gallium aluminum nitride Ga5AlN6 in No. 146, +1.6% uniaxial strain along [0001]
functional: HSE06@PBE
calculated bandgap: 3.17 eV

Al2 As1 Ga2 P3 in No. 42, +2% uniaxial strain along [010]
functional: HSE06@PBE
remark: doubtful: the k-points may have missed a band edge, or a crossing of bands
calculated bandgap: 2.06 eV

intermetallic NiAgCu2 in No. 160, +1% uniaxial strain along [0001]
functional: GGA-PBE
calculated bandgap: 0.00 eV

Al1 As4 In4 P1 in No. 8
functional: r²SCAN
calculated bandgap: 0.63 eV